formula & symmetry & system & theory & remark & result & experiment \\
\hline
Bi₂AuAgK₄ & C2/m, No. 12 & - & DFT-PBE & - & volume 36.7 Å³ per atom & - \\
Si₅Ge₄Sn & R3m, No. 160 & antimony atom occupying a germanium lattice site (SbGe) (next to 4 Si), 25% Sb & r2SCAN+rVV10 & - & density of states within about 0.4 eV of the Fermi level 0.332 states/eV per atom & - \\
Cu₂NiCo & Cm, No. 8 & platinum atom occupying a nickel lattice site (PtNi) (next to 4 Co, 6 Cu and 2 Ni), 16.7% Pt & DFT-PBE & - & lattice constant a 8.445 Å; lattice constant b 2.522 Å; lattice constant c 8.867 Å; mean distance from the doped site to its 12 nearest neighbours 2.584 Å; change in volume per atom 2.135 % & - \\
AlNiLaSb(100) surface & Pmn2₁, No. 31 & 8.5 Å film & DFT-PBE & - & density of states within about 0.2 eV of the Fermi level 0.539 states/eV per atom & - \\
beta-Sn3N4 & P63/m & - & PET-MAD-S 1.6 (machine-learned potential) & - & bulk modulus 115 GPa & Sn3N4 (γ, spinel, Fd-3m): bulk modulus = 149 GPa (equation of state) \\
MoTaW₁₂ & P1̄, No. 2 & - & GFN1-xTB (tight binding) & - & bulk modulus 292 GPa & - \\
Sc2TiSiO7 & Cm & - & rigid-ion Morse (force field) & - & volume 12.5 Å³ per atom & - \\
H₄FeO₂Cl₂(110) surface & C2/m, No. 12 & 17.3 Å film & DFT (r2SCAN) & doubtful: the cell isn't fully relaxed & surface energy 0.04 J/m² & - \\
GaInN₂ & P3m1, No. 156 & neutral vacancy on the nitrogen sublattice (VN) (site 3 of 6), 36-atom cell, from the pure elements & PET-OMat-S (machine-learned potential) & - & defect formation energy 2.64 eV & - \\
Ga2AlN2P & Cm & neutral P interstitial, 24-atom cell, from the pure elements & SevenNet-l3i5 (machine-learned potential) & - & defect formation energy 2.15 eV & - \\
MoNbS₄ & P6̄m2, No. 187 & neutral niobium-on-molybdenum antisite (NbMo), 24-atom cell, from the pure elements & PET-MAD-S 1.6 (machine-learned potential) & doubtful: it includes the strain energy of another functional's geometry & defect formation energy -0.74 eV & - \\
silicon diselenide & - & sheet & PET-OMAD-S (machine-learned potential) & - & highest zone-centre vibration of the computed cell 485.3 cm⁻¹ & - \\
2H-gallium(II) sulfide & - & - & PBE+D3(BJ) & - & calculated band gap 1.55 eV & band gap = 2.5 eV \\
rock-salt barium telluride & - & - & DFT (r2SCAN) & - & lattice constant a 7.064 Å & a = 7 Å (cF8) \\
WCoP(001) surface & Pnma, No. 62 & 13.5 Å film & r2SCAN+SOC & doubtful: it includes the strain energy of another functional's geometry & surface energy 2.58 J/m² & - \\
HfCo₂Si₂(100) surface & I4/mmm, No. 139 & 5.5 Å film & SevenNet-l3i5 (machine-learned potential) & - & surface energy 2.19 J/m² & - \\
tantalum disilicide & P3₂12, No. 153 & neutral vacancy on the silicon sublattice (VSi), 27-atom cell & DFT (r2SCAN) & - & mean outward shift of the defect site's first shell of neighbours -0.031 Å; largest shift of a host atom 0.108 Å & - \\
Si₄C₃Ge & P4̄m2, No. 115 & boron atom occupying a carbon lattice site (BC) (site 2 of 2), 1 in 12 & DFT-PBEsol & - & substitution energy 0.15 eV & - \\
ZnTiAs2S8 & C2 & sheet, 2 layers & r2SCAN+D3(BJ) & - & ionization potential 6.17 eV & - \\
Cd₄SrBaP₄ & C2/m, No. 12 & - & DFT-PBE & - & hole mass (harmonic mean over directions) 0.176 m_e & - \\
silica & P1, No. 1 & boron atom occupying a silicon lattice site (BSi) (site 2 of 4), 1 in 8 & DFT-PBE & doubtful & substitution energy 4.06 eV & - \\
AlGa₅As₆ & P3m1, No. 156 & - & DFT (r2SCAN) & - & lattice constant a 3.994 Å; lattice constant c 19.77 Å & - \\
PdIrGe & P4/nmm, No. 129 & neutral vacancy on the germanium sublattice (VGe), 24-atom cell, from the pure elements & DFT (r2SCAN) & doubtful: the cell's symmetry or starting geometry may have kept it from a lower structure & defect formation energy 3.38 eV & - \\
InGaO3 & R3c & neutral Ga vacancy, 40-atom cell & DFT-PBE & - & net spin moment of the cell 2.998 μB; largest spin moment on one atom 0.361 μB & - \\